Calculated properties

- Al3Au4 (I4/mmm), strained +3.6% in shear between [110] and [001]: EAM (force field) (remark: doubtful: it relaxed to a cell whose proportions differ from the given one's by over 8%) lowest optical phonon at the zone centre (negative if imaginary) 40.45 cm⁻¹
- MoTa3W2 (P3m1): PET-MAD-S 1.6 (machine-learned potential) lowest optical phonon at the zone centre (negative if imaginary) 114.9 cm⁻¹
- BiInSb2Te6 (Imm2): SevenNet-l3i5 (machine-learned potential) lowest optical phonon at the zone centre (negative if imaginary) -36.22 cm⁻¹
- SrAgBi (P63mc): PBEsol lowest optical phonon at the zone centre (negative if imaginary) 49.35 cm⁻¹